Computed values

compound, case, method, remark, result
"free-standing HfO₂ slab (parent phase: monoclinic P21/c, orientation: (001), cation layers: 6)", "2 × 1 lateral supercell, no passivation, Nb_Hf ×1 and N_O ×1 per 53 Å² cell, dopants in the outermost cation plane", one-shot HSE06 on r2SCAN+rVV10 orbitals and geometries, not checked against measurements, "E_sol(Nb), monoclinic NbON consumed, monoclinic HfO₂ released -0.276 eV per Nb"
amorphous In-Ga-Zn-O (In:Ga:Zn = 2:3:1), "Ga atom (bonded to 4 O; 2.63 Å from the defect) at interstitial H (charge +1; as a hydroxyl; nearest metals Ga at 2.6 Å, In at 2.7 Å, In at 2.7 Å, Zn at 3.2 Å and Ga at 3.2 Å)", r²SCAN, "not checked against measurements; a learned potential made the glass; includes a lasting rearrangement of the glass; without the cell's charged background, about 0.2 eV higher per unit of positive charge; with the core hole its sign may differ", initial-state gallium 1s core-electron binding energy minus its mean value in the film without defects -0.11 eV; initial-state ΔBE(Ga 1s) vs. the same atom without the defect 0.11 eV